Computed values

AlN(10-10) with 1 ML of NH2 on Al and 1 ML of H on N (1 ML = one per top-layer atom of that element), C atom (in C2H8AlN2; bonded to 3 H and C) of the adsorbed product of the step N-AlEt2* + N2H4 → N-AlEt(NHNH2)* + C2H6 (earlier: AlEt3 monomer binds at N-H and loses Et as C2H6), coverage 1.08 per nm² by r2SCAN ΔSCF on r2SCAN+rVV10 geometries (remark: not checked against measurements; the product may have lower forms) => core-level C 1s binding-energy shift (relative to C bonded to 3 H and C in gaseous AlEt3) -1.42 eV, initial-state part of the C 1s shift (relative to C bonded to 3 H and C in gaseous AlEt3) -0.35 eV, final-state (screening) part of the C 1s shift (relative to C bonded to 3 H and C in gaseous AlEt3) -1.07 eV
α-cristobalite SiO2(101) with 4.9 single silanols per nm², C atom (in C12H29O4Zr; bonded to 3 H and C; one of 8 alike) of reacted Zr(OiPr)4 (turned into C12H29O4Zr (with H from the slab, on O)), coverage 0.61 per nm² by r2SCAN on r2SCAN+rVV10 geometries (remark: other products may be lower) => Bader charge of C (ground state) -0.01 e, Bader charge of C (with the core hole, counting its charge) -1.10 e, adsorbate's gain of Bader electrons with the core hole (which overstates the charge transfer) 0.08, range of the initial-state C 1s shifts over the like atoms (highest less lowest) 0.51 eV